First-principles data

CuVO₃ (space group Cmcm) | r2SCAN+U | net magnetic moment 0.00 μB per atom
RbCuH₂ (space group Fd-3m) | r²SCAN | net magnetic moment 0.00 μB per atom
AcHCl₂ (space group P6₃/mmc) | rev-vdW-DF2 | net magnetic moment 0.00 μB per atom
LiDyS₂ (space group R-3m) | PBEsol (remark: 4f moments left out) | net magnetic moment 0.00 μB per atom
PrNi₂ (space group Fd-3m) | PBE (remark: 4f moments left out) | net magnetic moment 0.00 μB per atom
NiZr₂S₄ (space group C2/m) | r²SCAN | net magnetic moment 0.00 μB per atom
Ta4PdSi (space group P4/mcc) | r²SCAN | net magnetic moment 0.00 μB per atom
LiMnCrF₆ (space group P-42₁m) | r2SCAN+U | net magnetic moment 0.00 μB per atom [observed: LiMnCrF6 (phase not stated): saturation moment per atom = 0.456 μB (4.2 K)]
LuThTaO₆ (space group Cm) | r2SCANh | net magnetic moment 0.00 μB per atom
AcPd₂Al₃ (space group Cmcm) | r²SCAN | net magnetic moment 0.00 μB per atom
BaCO₃ (space group I4₁) | HSE06 | net magnetic moment 0.00 μB per atom
Cs2KYCl6 (space group Fm-3m) | HSE06 | net magnetic moment 0.00 μB per atom
LiReO4 (space group Fdd2) | r2SCAN+U | net magnetic moment 0.00 μB per atom
ordered KI₀.₈Br₀.₂ (space group C2/m) | r2SCAN+rVV10 | net magnetic moment 0.00 μB per atom
Mn₂ScTaO₆ (space group R3) | r²SCAN | net magnetic moment 0.00 μB per atom
KTcO(AsO₄) (space group P-1) | r²SCAN | net magnetic moment 0.00 μB per atom
Sr₃Zn₂Sn₂N₆ (space group R-3m) | r2SCAN+rVV10 | net magnetic moment 0.00 μB per atom
CaPbF₆ (space group Fm-3m) | r2SCAN0 | net magnetic moment 0.00 μB per atom
LiMn2N2 (space group R-3m) | r²SCAN | net magnetic moment 1.02 μB per atom
tetragonal BaCN₂ | r²SCAN | net magnetic moment 0.00 μB per atom
RbFe₂Cl₂F₅ (space group P2₁/m) | r2SCAN+rVV10 | net magnetic moment 0.00 μB per atom
half-Heusler ScPdBi (space group F-43m) | r²SCAN | net magnetic moment 0.00 μB per atom
Li₂UPd₂ (space group I4/mmm) | r²SCAN | net magnetic moment 0.00 μB per atom
Sr₃Pb₄Te₇ (space group R3) | r2SCAN+rVV10 | net magnetic moment 0.00 μB per atom
Ni₃SnP₆ (space group Pmma) | r²SCAN | net magnetic moment 0.00 μB per atom
AcBi₂O₄I (space group P4/mmm) | r2SCAN+rVV10 | net magnetic moment 0.00 μB per atom
WRu₈Pt (space group Amm2) | r²SCAN | net magnetic moment 0.00 μB per atom
NaCu₄Te₂Se (space group R3m) | r²SCAN | net magnetic moment 0.00 μB per atom
Cs₃NbSn₅ (space group Cmcm) | PBE | net magnetic moment 0.00 μB per atom
MnPt₂(CN)₄ (space group P-1) | PBEsol | net magnetic moment 0.00 μB per atom
K₂P₄S₁₁ (space group C2) | r2SCAN+rVV10 | net magnetic moment 0.00 μB per atom
YMoB₃ (space group Cmcm) | PBE | net magnetic moment 0.00 μB per atom